orthorhombic Si5Sn (space group Imm2, No. 44) by PET-OMAD-S (machine-learned potential) (remark: without LO-TO splitting) => top zone-centre optical mode 487 1/cm
Au2AgZn (space group P4/mmm), at 12 GPa by HSE06 (remark: without LO-TO splitting) => top zone-centre optical mode 200 1/cm
B2 NiAl (space group Pm-3m), +6.75% shear strain between [001] and [110] by PBEsol (remark: without LO-TO splitting) => top zone-centre optical mode 352 1/cm
hexagonal AlMg3Y3Zn2 (space group P-62m, No. 189) by HSE06 (remark: without LO-TO splitting) => top zone-centre optical mode 306 1/cm
orthorhombic MoSi2V3 (space group Cmmm, No. 65), on the lattice of Ti3MoSi2 by PET-OMAD-S (machine-learned potential) (remark: without LO-TO splitting) => top zone-centre optical mode 323 1/cm
tetragonal Ba4Hg (space group I4/m, No. 87) by r²SCAN (remark: without LO-TO splitting) => top zone-centre optical mode 82 1/cm
Cd4Zn3S6Se (space group R3m) by PBEsol (remark: without LO-TO splitting) => top zone-centre optical mode 331 1/cm
monoclinic CdHg2S5SeZn3 (space group Cm, No. 8), +3.6% biaxial strain in the (001) plane, other dimensions held by PBEsol (remark: without LO-TO splitting) => top zone-centre optical mode 288 1/cm
SnSeTe (space group P63mc) by rVV10 (remark: doubtful: it relaxed to a cell whose proportions differ from the given one's by over 8%; without LO-TO splitting) => top zone-centre optical mode 174 1/cm
tetragonal Sn2TaV (space group I4mm, No. 107), at 1 GPa by PBEsol (remark: without LO-TO splitting) => top zone-centre optical mode 226 1/cm
tetragonal CaMg2Zn3 (space group P4/mmm, No. 123) by HSE06 (remark: without LO-TO splitting) => top zone-centre optical mode 223 1/cm
tetragonal BaNi2P2 (space group I4/mmm, No. 139) by HSE12 (remark: doubtful: it relaxed to a cell whose proportions differ from the given one's by over 8%; without LO-TO splitting) => top zone-centre optical mode 347 1/cm
trigonal HgS2Sn (space group P-3m1, No. 164) by PET-MAD-S 1.6 (machine-learned potential) (remark: without LO-TO splitting) => top zone-centre optical mode 359 1/cm
tetragonal Nb3Ta2Ti (space group P4/mmm, No. 123), +1.5% uniaxial strain along [110] by PBEsol (remark: without LO-TO splitting) => top zone-centre optical mode 210 1/cm
rhombohedral Al4SSb4Zn (space group R3m, No. 160) by HSE06 (remark: without LO-TO splitting) => top zone-centre optical mode 441 1/cm
orthorhombic AlAsGa4P4 (space group Imm2, No. 44), +0.8% biaxial strain in the (010) plane by PBEsol (remark: without LO-TO splitting) => top zone-centre optical mode 443 1/cm